With HSE06 on r2SCAN geometries, we obtain for a Ga atom (bonded to 5 O; 2.43 Å from the defect) at interstitial H (charge -1; as a hydroxyl; nearest metals Ga at 2.4 Å, Ga at 2.4 Å, In at 2.6 Å, In at 2.7 Å and In at 2.9 Å) in a-InGaZnO4 (cooling rate 3 K/ps) (remark: such values missed their lab check; a learned potential made the glass; metals trap two of the electrons, and in HSE06 such forms are almost never as stable as charge +1) a quadrupole coupling C_Q of ⁷¹Ga of -16.9 MHz.